AlN(0001) with 3/4 ML of F (1 ML = one per top-layer Al atom), surface Al atom (bonded to 3 N, and to F of the adsorbate; 4.4 Å below the adsorbate-free surface's top heavy atom) beside reacted CF2 (split into C (on Al and N) and 2 × F (on Al)), θ = 1.00 nm⁻² by r²SCAN+rVV10 (remark: the slab has an unscreened polarization field; other products may be lower) → bonded Al–N distance 1.85 angstrom, r(Al_surf–F_ads) 1.81 angstrom